Within LDA, Ni4Mn [No. 87] (remark: doubtful: it includes the strain energy of another functional's geometry) is found to have a formation energy of 0.04 eV/atom.
Within PET-MAD-S 1.6 (machine-learned potential), GaCa2Ge [No. 38] is found to have a formation energy of -0.68 eV/atom.
Within LDA, SiC [No. 24] is found to have a formation energy of 0.55 eV/atom. In the lab, SiC (β, cubic, F-43m) shows a formation enthalpy of -65.3 kJ/mol (298 K).
Within r²SCAN+rVV10, PtSnZr2S8 [No. 156] is found to have a formation energy of -1.21 eV/atom.
Within HSE06, Pt2Ru4WTa [No. 12] is found to have a formation energy of -0.38 eV/atom.
KClF2 [No. 194] was studied in r2SCAN, where its formation energy equals -1.82 eV/atom.
Within PET-OMat-S (machine-learned potential), Fe2Pt5Ni [No. 139] is found to have a formation energy of -0.21 eV/atom.
HfMnAu4 [P4/mmm] was studied in LDA (remark: doubtful: it includes the strain energy of another functional's geometry), where its formation energy equals -0.24 eV/atom.
Ca2OS [No. 166] was studied in MACE-MPA-0 (machine-learned potential), where its formation energy equals -2.50 eV/atom.
MoYRa2O6 [No. 225] was studied in r²SCAN+rVV10, where its formation energy equals -3.09 eV/atom.
Within BEEF-vdW, CsSrAs [P4/nmm] is found to have a formation energy of -0.84 eV/atom.
Mo3N2 [R-3m] was studied in RPA@r²SCAN, where its formation energy equals -0.35 eV/atom.
ordered AuTe0.5S1.5 [No. 9] was studied in r2SCAN, where its formation energy equals 0.00 eV/atom.
Within AM05, ordered Ba0.5Sr0.5NiSi [No. 74] is found to have a formation energy of -0.52 eV/atom.
Within LDA, Ga2Al2P3N [P3m1] (remark: doubtful: it includes the strain energy of another functional's geometry) is found to have a formation energy of -0.48 eV/atom.
Within r2SCAN, SnZnZrAg [No. 47] is found to have a formation energy of -0.29 eV/atom.
K2CsI3 [No. 164] was studied in optB88-vdW, where its formation energy equals -1.85 eV/atom.
Within HSE06, TaMgN2 [No. 166] (remark: doubtful: it includes the strain energy of another functional's geometry) is found to have a formation energy of -1.13 eV/atom.
Within AM05, YPtInAl4 [P4/mmm] (remark: doubtful: it includes the strain energy of another functional's geometry) is found to have a formation energy of -0.58 eV/atom.
Ti5ZrN6 [No. 123] was studied in r²SCAN+SOC, where its formation energy equals -1.91 eV/atom.
LiGaSi [P63/mmc] was studied in r2SCAN, where its formation energy equals -0.11 eV/atom.
BiAuNaCs [No. 40] was studied in LDA, where its formation energy equals -0.34 eV/atom.
Within PET-OMat-S (machine-learned potential), HgZn7S4Se4 [P3m1] is found to have a formation energy of -0.66 eV/atom.
Within PBEsol, MoWZrTa [No. 99] is found to have a formation energy of 0.01 eV/atom.
Cu8Ir [No. 139] was studied in PET-OMat-S (machine-learned potential), where its formation energy equals 0.04 eV/atom.
Na2InAsI6 [R3] was studied in r²SCAN+D3(BJ), where its formation energy equals -0.95 eV/atom.
W3V2CN4 [No. 156] was studied in WC (remark: doubtful: it includes the strain energy of another functional's geometry), where its formation energy equals -0.75 eV/atom.
NaInP2Se3S3 [P1] was studied in LDA (remark: doubtful: it includes the strain energy of another functional's geometry), where its formation energy equals -0.49 eV/atom.
Within SevenNet-0 (machine-learned potential), Zr2Ti [No. 191] is found to have a formation energy of 0.13 eV/atom.
Within MACE-MPA-0 (machine-learned potential), TaCa3N3 [No. 63] is found to have a formation energy of -1.09 eV/atom.
Within optB88-vdW, Pb2Ag2SeTeF2 [P4mm] (remark: doubtful: it includes the strain energy of another functional's geometry) is found to have a formation energy of -1.10 eV/atom.
Within HSE06, HgCu4O5 [No. 87] is found to have a formation energy of -0.14 eV/atom.